Calculated properties

Compound; Space group; Case; Method; Remark; Result
the gas-phase dissociative electron attachment e⁻ + AlCl3(thf) → AlCl2(thf) + Cl⁻; -; thf: tetrahydrofuran; CCSD(T)//ωB97X-D3(BJ); not checked against measurements; thermochemical threshold energy at 0 K 1.87 eV
gas-phase proton-transfer reaction GeHF3 + HF → GeF4 + H2; -; -; transition-state theory with Eckart tunneling on CCSD(T)//ωB97X-D3(BJ); "the same calculation in ωB97M-V missed its lab check on rates; its basis overbinds saddles with such heavy atoms, so the barrier is probably too low"; "log10 of the rate constant in cm³ molecule⁻¹ s⁻¹ (100 °C, high-pressure limit) -35.6; log10 of the rate constant in cm³ molecule⁻¹ s⁻¹ (200 °C, high-pressure limit) -30.9; log10 of the rate constant in cm³ molecule⁻¹ s⁻¹ (300 °C, high-pressure limit) -27.7; log10 of the rate constant in cm³ molecule⁻¹ s⁻¹ (400 °C, high-pressure limit) -25.5"
AlN; -; point defect Pd_Al, charge -2, spin 1/2, about Cs symmetry, nucleus: N with 3 Al at 1.79 to 1.82 Å and 1 Pd at 2.20 Å, 2.2 Å from the atom with the most spin, mean of 2 alike; HSE06 hybrid DFT; -; net p spin on the atom (in its PAW sphere) 0.029 electrons
In-substituted Zn2SnO4 (P4122) (3.12% Zn-site substitution, [In] = 7.7×10²⁰ cm⁻³); -; dopants: neutral and periodic, site neighbors: 6 O, lattice: undoped r2SCAN, site symmetry: 2, SOC: off; LAK on r²SCAN geometries; "not checked against measurements; another form is close in energy, and other methods may prefer it"; "Fermi level above the conduction band edge (undoped host with as many electrons in rigid bands) 0.945 eV; density of states at the Fermi level (undoped host with as many electrons in rigid bands) 1.5e+21 per eV per cm³"
amorphous Al2O3 with 7.2 OH per nm²; -; C atom (bonded to 2 H, C and Si) of intact adsorbed (3-aminopropyl)triethoxysilane, coverage 0.45 per nm²; r²SCAN ΔSCF on r²SCAN+rVV10 geometries; "not checked against measurements; one small patch, and a learned potential made the glass; the surface is metastable, as it has a lower form"; "core-level C 1s binding-energy shift (relative to C bonded to 2 H, C and Si in gaseous APTES) 0.06 eV; initial-state part of the C 1s shift (relative to C bonded to 2 H, C and Si in gaseous APTES) 0.83 eV; final-state (screening) part of the C 1s shift (relative to C bonded to 2 H, C and Si in gaseous APTES) -0.77 eV"
In at the Σ13 (510)[001] symmetric tilt grain boundary in bcc Mo; -; substituting on the most compressed Mo site, one solute atom per 0.76 nm²; r2SCAN meta-GGA; this method missed its lab check; segregation energy from a substitutional site in bulk Mo (negative if bound) 0.10 eV
Cu; Fm-3m; ordered alloy with S on 1 of 16 Cu sites, neutral Cu15S cell of symmetry Im-3m, in tension along [110], other stresses relaxed; r2SCAN meta-GGA; "not checked against measurements; earlier instabilities weren't tested"; "ideal tensile strength (first peak of the true stress) 4.30 GPa; engineering tensile strain at the peak stress 7.5 %; change in the ideal tensile strength from the pure host's -20.8 %"
H/Si(001)-(2×1) (fully covered apart from the reacting sites); -; band of the symmetric C-H stretch of CH3 bonded to Ge (one mode per cell) at the reacting site after the step SiH3CH3(g) → SiH3* + CH3* (at neighbouring atoms of two dimers in one row (bare Ge and bare Ge)), cell covering 2.4 square nanometres; r²SCAN+rVV10; "not checked against measurements; the product may have lower forms"; infrared intensity (per cell, field normal to the surface) 3.1 km/mol
NH3(ad) → NH2(ad) + H(ad) on EtCp/Ru(10-15) (EtCp precoverage 1.8 × 10¹⁴ cm⁻²); -; 1.69 nm² of surface per periodic cell; harmonic transition-state theory on optB88-vdW//rev-vdW-DF2; "the same calculation in rev-vdW-DF2 missed its lab check on clean surfaces' barriers; any barrier to entering the layer is left out"; log10 of the reaction probability per collision from the gas (300 °C, if the layer doesn't block it) -1.4
bromine transfer to the surface (SiBr4* → SiBr3* + Br*) on Si-terminated Mo3Si(110) with an initial Si adatom density of 11.8 nm⁻²; -; 1.35 nm² of surface per periodic cell; harmonic transition-state theory on RPBE//rev-vdW-DF2; the saddle is mainly another motion than the bond's breaking; log10 of the reaction probability per collision from the gas (300 °C) -11.2
ZrO2:(Mg,Ta) in the polar Pca2₁ phase, on 3.12% and 6.25% of cation sites respectively; -; stress-free cell, one SQS of composition Zr29Ta2MgO64, uniform +P to -P reversal, polar ↔ spacer layers; r²SCAN+rVV10; "not checked against measurements; the band's highest image may be no saddle; another path to the same state is lower"; switching barrier 89.2 meV per formula unit
anatase TiO2; I41/amd; Mg_Ti–H_i pair, charge -1, C1 but nearly Cs symmetry, local vibrational mode: the 2nd highest of 2, a bend or wag of H across its bond to O; PBEsol at r²SCAN's lattice; -; harmonic wavenumber 899 cm-1
adsorbed RhCp on the Rh(100) surface; -; 1.16 nm² of surface per periodic cell; rev-vdW-DF2; "at best metastable in rev-vdW-DF2; lies above a mixture of thinner and denser layers in rev-vdW-DF2"; "work function (4.3 per nm²) 3.57 eV; mean Bader charge per adsorbate (4.3 per nm²) -0.09 e"
clean Co(0001) surface; -; "surface Co atom (bonded to 9 Co, and to C of the adsorbate; level with the adsorbate-free surface's top heavy atom; one of 8 alike) beside the adsorbed product of the step AlMe* → Al* + Me* (earlier: AlMe3 monomer dissociates at its bond to Me, then the fragment gives Me to the face), adsorbed at a surface density of 1.19 × 10¹⁴ per cm²"; RPBE ΔSCF on r²SCAN+rVV10 geometries; "its lab check passed, but had no case like this; the product may have lower forms; about the mean of a spin-split line"; core-level Co 2p3/2 binding-energy shift (relative to the substrate's own line) -0.14 eV
T-phase (P42/nmc) Hf0.5Zr0.5O2 (112) film with 8 layers of metal ions and vacuum on both sides; -; indices based on a 3.6 × 3.6 × 5.2 Å unit cell, alternating Hf/Zr layers, 1 substitution(s) of 2 Cl for one O per 37 Å² on each side; r²SCAN+rVV10; "not checked against measurements; it may have no barrier to the lower form; only metastable"; spacing between cation layers 7 and 8 (counted from the face with the higher vacuum level) 1.627 Å
three-step thermal ALD process for Al3Sc on the Al/Sc-terminated (111) surface of Al3Sc with Sc(Me-amd)3, Al(CH3)3 and H2 dosed in that order; -; doses: 10 Pa for 2 s then 100 Pa for 10 s then 100 Pa for 10 s, with 5 s purges, Me-amd: N,N'-dimethylacetamidinate; a mean-field microkinetic model on rev-vdW-DF2 (worse than guessing on published processes); "this model missed its lab check; the precursor already loosens a ligand as it lands; the model has no sink for the precursor's carbon, so any that stays limits growth; saturation is unsure, as dense layers rebuild the surface; no growth of Al3Sc, with solid AlN favoured; that may be false, as this functional puts deposition too far uphill"; "net Al growth per cycle (300 °C) 0.17 atoms/nm²; net Sc growth per cycle (300 °C) 0.00 atoms/nm²"
GaN; -; B_Ga–Li_i pair, charge +1, Cs symmetry, local vibrational mode: the highest of 9; r2SCAN meta-GGA; -; "isotope shift of the harmonic wavenumber (⁶Li in place of ⁷Li at the defect's Li) 2.6 cm-1; isotope shift of the harmonic wavenumber (¹⁰B in place of ¹¹B at the defect's B) 27.2 cm-1; isotope shift of the harmonic wavenumber (¹⁵N in place of ¹⁴N at an N 1.58 Å from the defect's B) -3.9 cm-1"
β-phase Si3N4 (0001) surface with areal densities of 6.0 NH2/nm² and 6.0 NH/nm²; -; band of the rock of NH2 bonded to Hf (one mode per cell) at the reacting site before the step N-HfCl(NH2)2* + NH3 → N-Hf(NH2)3* + HCl (earlier: HfCl4 binds at N-H and loses Cl as HCl, then NH3 replaces the grafted group's Cl with NH2, releasing HCl (twice)), cell covering 1.5 square nanometres; r²SCAN+rVV10; less sure, as it couples to atoms that were held; share of the named motion in the band 53 %
solid Li2(diglyme)(hfac)2(H2O); -; molecular crystal, space group P-1, 2 formula units per primitive cell, an ordered model of a disordered crystal; rev-vdW-DF2; "this method missed its lab check on differences between like compounds; probably too high, as the crystal has no thermal expansion or disorder; a very soft mode may overstate the entropy and pressure"; sublimation entropy at 298 K and 1 bar 307 J/(mol K)
amorphous InGaZnO4 with an unpassivated surface; -; "etch step *In + *OH + HCl(g) → *In-Cl + H2O(g) (HCl turning OH into H2O, with its Cl going to In; once the site has reacted with 1 HCl), simulation cell with a 1.16 nm² cross-section parallel to the surface"; ωB97M-V//r²SCAN+rVV10; "not checked against measurements; one patch of a glass that a learned potential made; other bonds change too; the path doesn't form the gaseous product; the reference surface relaxed to a lower form"; reverse barrier (from the adsorbed products) 1.44 eV
clean Cu2O(111) surface; -; "C atom (in C3H7Cl2Si; bonded to 3 H and C) of reacted Si(nPr)Cl3 (split into C3H7Cl2Si (on Cu and O) and Cl (on Cu)), adsorbed at a surface density of 0.81 × 10¹⁴ per cm²"; HSE06 ΔSCF on r²SCAN+rVV10 geometries; "its lab check passed, but had no case like this; another termination may be more stable; the surface is metastable, as it has a lower form; includes a rearrangement of the slab; other products may be lower"; core-level C 1s binding energy (from the vacuum level of the adsorbate-free surface, calibrated to one measured line) 289.80 eV
Zn-doped GaAlAs2 (P-4m2, 3.12% of Al sites substituted, 3.4×10²⁰ cm⁻³); -; periodically doped ordered alloy, neutral impurities, r2SCAN cell parameters from before doping, excluding SOC; TASK on r²SCAN geometries; not checked against measurements; number of free holes per dopant 1
amorphous indium gallium zinc oxide with an atomic ratio of In:Ga:Zn = 1:1:2; -; "Ga atom (bonded to 4 O; 2.13 Å from the defect) at an O vacancy (charge 0; the missing O was bonded to 2 Ga and 1 Zn; nearest metals Zn at 1.5 Å, Ga at 1.8 Å, Ga at 2.1 Å, Zn at 3.1 Å and Zn at 3.3 Å)"; r2SCAN meta-GGA; "such values missed their lab check; a learned potential made the glass; includes a lasting rearrangement of the glass"; "quadrupole coupling C_Q of ⁷¹Ga 17.6 MHz; field-gradient asymmetry η 0.43"
dangling orbital on indium coordinated by two P and one O in the vicinity of the interface that HfO2 forms with the In-terminated (001) surface of InP; -; 0.9 Å into the InP from interface 2, the lower cation-terminated (001) face of InP against HfO2, total charge 0, reaction: In-H → bare In + H in a nearby bond; RPBE; "one path at one site in one model; the bonds that change differ from those named; not checked against measurements"; forward barrier 1.55 eV
Re; P63/mmc; vacancy-mediated Fe diffusion, substitutional on the Re site, paired with V_Re; PBEsol on r²SCAN geometries; the same calculation in r2SCAN missed its lab check on differences between solutes; "activation energy of diffusion with equilibrium vacancies 5.20 eV; activation energy of diffusion at a fixed vacancy concentration 1.71 eV"
breaking of the Ga-O bond by HF(aq) in gallium silicate modeled as the cluster Ga(OH)2(H2O)-OSi(OH)3; -; explicit solvation by 3 further H2O, 1 mol dm⁻³ etchant, mechanism in which the metal first coordinates the new ligand; LC-ωPBE-D3(BJ)/SMD//B3LYP-D4; "this method missed its lab check; includes the metal's uptake of water; the metal may hold too few waters; forms with a further bridge, which can be much lower, were left out"; Gibbs energy of the product complex relative to the separated reactants (25 °C) -14.0 kJ/mol
amorphous SiO2 of low density; -; reaction Si-O + NH3 → Si-NH2 + H-O of one molecule with one Si-O bond, at one 1.63 Å bond picked for a low transition state, with the attacked Si bonded to 4 O, and the leaving O to 2 Si at an angle of 125° to the bond; r²SCAN+rVV10; "this method missed its lab check on reaction energies; the glass is a bond-switching model"; reaction energy (from the free gas and the empty glass, negative if favourable) 0.20 eV
hydroxylated m-HfO2(-111) with terminal and bridging OH coverages of 2.3 and 2.3 nm⁻²; -; "C atom (in C2H6ClSi; bonded to 3 H and Si; one of 2 alike) of reacted SiMe2Cl2 (split into C2H6ClSi (on Hf and O) and Cl (on Hf)), adsorbed at a surface density of 0.76 × 10¹⁴ per cm²"; HSE06 ΔSCF on r²SCAN+rVV10 geometries; "its lab check passed, but had no case like this; other products may be lower"; core-level C 1s binding energy (from the vacuum level of the adsorbate-free surface, calibrated to one measured line) 289.21 eV
interstitial H near the interfaces of the ZrO2/SiO2 stack on Si(001); -; 0.7 Å into a-SiO2 from interface 2 (first SiO2-ZrO2 interface), bonded to 1 O for q = +1, to 1 Zr for q = -1; TASK; "one site in one model; shallow levels aren't counted; its depth differs with its charge"; "stable charge with the Fermi level at the VBM of Si 1 e; stable charge with the Fermi level at the CBM of Si -1 e"
one added water molecule (whole or as two hydroxyls) in amorphous Ga-Zn oxide (Ga:Zn = 1:2); -; at a site beside a void where it rests at charge 0 as two hydroxyls, with O bonded to Ga at 1.98 Å, Zn at 2.06 Å, Zn at 2.11 Å, and O bonded to Zn at 2.03 Å, Zn at 2.08 Å, Zn at 2.09 Å, Fermi level at the conduction band minimum, against water vapour; HSE06 hybrid DFT; "a learned potential made the glass; not checked against measurements, and a related check on crystals missed; without dispersion; one site in one model"; formation energy (charge 0) -1.23 eV
bixbyite In2O3; Ia-3; Mo on In's site next to Si on In's site, charge +2, spin 1, on the In site with 6 O at a mean 2.19 Å and the In site with 6 O at a mean 2.19 Å, about C1 symmetry, nucleus: O with 1 Mo at 1.92 Å and 2 In at 2.14 to 2.17 Å, 1.92 Å from the atom with the most spin; DD-PBE0 on HSE06 geometries; -; "isotropic ¹⁷O hyperfine coupling a -0.01 MHz; axial ¹⁷O hyperfine coupling b (A∥ = a + 2b) -4.99 MHz; quadrupole coupling eQVzz/h of ¹⁷O 4.82 MHz; net spin on the atom (in its Voronoi cell) 0.064 electrons"
stack of two oppositely oriented GeI2 monolayers halfway between the AbC AcB and AbC BaC arrangements; -; registry given bottom first, anions in caps; HSE06-D3(BJ) on r²SCAN+rVV10 geometries; "not checked against measurements; sensitive to the layer spacing, which this method didn't relax"; energy relative to AbC AcB stacking 19.60 meV per unit cell